| Compound | Space group | System | Functional | Remark | Result | measured |
|---|---|---|---|---|---|---|
| TaSi<sub>3</sub>C<sub>2</sub>Ge<sub>2</sub> | P-4m2 | - | PET-MAD-S 1.6 (machine-learned potential) | without LO-TO splitting | top zone-centre optical mode 866 cm-1 | - |
| TaPt<sub>2</sub>S<sub>2</sub>Se<sub>4</sub> | P3m1 | - | DFT-LDA | - | density of states within about 0.2 eV of the Fermi energy 0.295 states/eV per atom | - |
| TaTiC | R3m | - | SevenNet-l3i5 (machine-learned potential) | - | V/N 14 Å³/atom | - |
| Sc2CoCGe | C2/m | - | HSE06 hybrid DFT | - | V/N 14 Å³/atom | - |
| Sr2Rh4NiSn3 | P-4m2 | - | PBEsol+DMFT | - | largest paramagnetic-state d-shell local moment at long times 0.458 μB; largest equal-time local magnetic moment of any d shell 1.133 μB; effective mass enhancement 1.595 | - |
| CaIrAl4Si2 | P4/mmm | +2.4% shear strain between [100] and [001] | SOGGA | - | density of states within about 0.2 eV of the Fermi energy 0.202 states/eV per atom; E<sub>strained</sub> − E<sub>unstrained</sub> 1.967 meV/atom; shear stress component 1.480 GPa | - |
| LiO<sub>2</sub>I | C2/c | - | MGGAC | - | strong optical absorption onset E<sub>onset</sub> at 10 μm⁻¹ 2.501 eV; reflectance at 589 nm 24.35 %; n(589 nm) 2.944; k at 589 nm 0.115; n(193 nm) 1.671; k at 193 nm 1.182 | - |
| Co<sub>3</sub>Al<sub>2</sub>B<sub>2</sub> | Cmmm | - | HSE06 hybrid DFT | - | density of states within about 0.2 eV of the Fermi energy 0.382 states/eV per atom | - |
| GeInSbTe4 | Cm | - | HSE06 hybrid DFT | - | calculated energy band gap 0.0 eV | - |
| Mg3CdSn2Se6 | P4mm | - | vdW-DF2 | doubtful: it includes the strain energy of another functional's geometry | ΔE<sub>f</sub> -0.6 eV atom⁻¹ | - |
| MgCu<sub>5</sub>Sn | P4/mmm | - | rVV10 | - | density of states within about 0.2 eV of the Fermi energy 0.336 states/eV per atom | - |
| DyAuPb | F-43m | - | r2SCAN meta-GGA | - | ΔE<sub>f</sub> -0.7 eV atom⁻¹ | - |
| keatite (SiO<sub>2</sub>) | P4<sub>3</sub>2<sub>1</sub>2 | ε_[001] = +1.5%, uniaxial | GGA-PBEsol | - | calculated energy band gap 5.6 eV | unstrained SiO2 (phase not stated): band gap = 9.0 eV (indirect) |
| Co<sub>2</sub>NiAl<sub>4</sub> | R-3m | - | DFT-LDA | - | density of states within about 0.2 eV of the Fermi energy 0.406 states/eV per atom | - |
| SnGeSe<sub>2</sub> | C2/m | ε_[0001] = -2%, uniaxial | TM | - | calculated energy band gap 0.0 eV | - |
| MnFe<sub>8</sub>Ni<sub>3</sub> | Pmmm | in the MnFe<sub>8</sub>Pd<sub>3</sub> lattice | SevenNet-0 (machine-learned potential) | - | polycrystalline shear modulus in the Voigt-Reuss-Hill approximation 28.25 GPa; E<sub>Hill</sub> 77.15 GPa; Poisson's ratio (Voigt–Reuss–Hill average) 0.365; polycrystalline longitudinal sound velocity 4.286 km/s; v<sub>t</sub> (polycrystal) 1.974 km/s; Debye temperature from elastic wave velocities 282.1 K | - |
| Co2RhAl4 | R-3m | - | GGA-PBEsol | - | V/N 13 Å³/atom | - |
| Cr<sub>3</sub>As<sub>2</sub>O<sub>8</sub> | P-1 | - | GGA-PBEsol | not the ground state; doubtful | hole eff. mass (directional harmonic avg.) 4.406 m0 | - |
| SrIn<sub>2</sub>O<sub>4</sub> | Ama2 | biaxially strained by +1.5% in the (001) plane, cell otherwise fixed | r2SCAN-L | - | hole eff. mass (directional harmonic avg.) 1.313 m0 | - |
| MnCN2 | P63/mmc | - | SevenNet-l3i5 (machine-learned potential) | not the ground state | B<sub>0</sub> 64 GPa | - |
| Ba2InO3Br | P4/nmm | - | optB88-vdW | doubtful: it includes the strain energy of another functional's geometry | ΔE<sub>f</sub> -2.6 eV atom⁻¹ | - |
| C<sub>11</sub>H<sub>6</sub>ClO<sub>3</sub>P | P-1 | at p = 4.5 GPa | r2SCAN+rVV10 | - | calculated energy band gap 2.3 eV | - |
| Mn<sub>4</sub>CrSi<sub>3</sub> | I4/mcm | - | GGA-PBEsol | - | ΔE<sub>f</sub> -0.4 eV atom⁻¹ | - |
| RuPtAl<sub>2</sub> | P4/mmm | P4/mmm-ordered, unlike-pair fraction 67% | PBEsol+DMFT | - | calculated energy band gap 0.0 eV | - |